[r²SCAN on r²SCAN+rVV10 geometries] a-SiO2 (4.1 Si-CH3/nm²), C atom (in a molecule with no bond to the surface; bonded to O and 2 C; one of 2 alike) of intact adsorbed hexafluoroacetylacetone (enol), coverage 0.69 per nm² (remark: one small patch, and a learned potential made the glass; at best metastable, as a reacted form is lower): atoms-in-molecules (AIM) charge on C in the ground state = 0.98 e, final-state Bader charge of C, including the core-hole charge = -0.17 e, Bader electrons gained by the adsorbate upon core-hole creation (overestimates the charge transfer) = 0.08, max–min spread in initial-state C 1s chemical shifts among like atoms = 0.14 eV
[r²SCAN on r²SCAN+rVV10 geometries] bare Mo(110) surface, C atom (bonded to 2 H, C and Zn, and to Mo of the surface) of intact adsorbed ZnEt2, coverage 0.89 per nm² (remark: at best metastable, as a reacted form is lower): atoms-in-molecules (AIM) charge on C in the ground state = -0.40 e, final-state Bader charge of C, including the core-hole charge = -1.17 e, Bader electrons gained by the adsorbate upon core-hole creation (overestimates the charge transfer) = 0.64